Simulation summary

* non-crystalline SiO2 with 4.1 surface OH per nm², reaction O-H* + (O)2InMe* → (O)3In* + CH4 (later ligand exchange; following O-H* + InMe3 → O-InMe2* + CH4 and then O-H* + O-InMe2* → (O)2InMe* + CH4; the grafted In is bonded to two O of the surface), 1.45 nm² cell: ωB97M-V//r2SCAN+rVV10 with a CCSD(T) cluster correction (remark: r2SCAN+rVV10 missed its lab check on barriers; may be largely strain; one patch of a glass that a learned potential made) energy barrier measured from the start of the path 1.58 eV, overall activation energy, largest rise from any state to a later one, with desorption included 1.58 eV
* mono-H-terminated Si(111), one H per top-layer Si, etch step (*Si)3SiH + H(g) → (*Si)2SiH2 + *Si• (H• breaking the Si-Si back bond), 1.15 nm² cell: r2SCAN+rVV10 (remark: this method missed its lab check on barriers; no saddle was found; semilocal DFT tends to lower or remove radicals' barriers) energy barrier from the start of the reaction path 0.00 eV
* non-crystalline HfO2 with 6.7 surface OH groups per square nanometer, reaction HCOOH → O2CH* + H* (by O-H scission), 1.19 nm² cell: ωB97M-V//r2SCAN+rVV10 (remark: r2SCAN+rVV10 missed its lab check on barriers; one patch of a glass that a learned potential made; the saddle may be that of another motion) activation barrier from the adsorbed state 0.44 eV, ETS − E(separated reactants) -0.75 eV
* β-Si3N4(0001) terminated with 6.0 NH2 and 6.0 NH groups per nm², reaction N-H* + SiH3(NiPr2) → N-SiH2(NiPr2)* + H2 (first ligand exchange), 1.50 nm² cell: HSE06-D3(BJ)//r2SCAN+rVV10 with a ωB97M-V cluster correction (remark: r2SCAN+rVV10 missed its lab check on barriers; a higher saddle may lie on the way) activation energy from the adsorbed state 1.59 eV, relative energy of the TS (separated reactants = 0) 0.98 eV, reverse activation energy relative to the adsorbed products 2.10 eV, overall activation energy (maximum energy increase from any state to any later state, including desorption) 1.59 eV
* Si(001)-(2×1)-H surface, reaction Si3H8(g) + H* → Si2H5* + SiH4(g) (exchange with a surface group; the molecule's Si atom gives one of its own H atoms to the leaving group, and takes the surface's) at a surface Ge atom next to Si, 2.36 nm² cell: r2SCAN+rVV10 (remark: not checked against measurements) activation energy from the adsorbed state 1.83 eV, saddle-point energy relative to the separated reactants 1.40 eV, reverse activation energy from the adsorbed products 2.11 eV, overall activation energy, largest rise from any state to a later one, with desorption included 1.83 eV